{"formula": "single Co adatom on 1 ML pseudomorphic Co/Cu(111)", "xc": "transition-state theory on RPBE with PBEsol's prefactor", "remark": "not checked against measurements; the added element's arrangement is assumed; only a scale, as the barrier is under 3 kT", "rate per path of hopping in the easiest direction (100 °C) [s⁻¹]": 1.5e+11, "rate per path of hopping in the easiest direction (250 °C) [s⁻¹]": 3.5e+11, "rate per path of hopping in the easiest direction (400 °C) [s⁻¹]": 5.6e+11}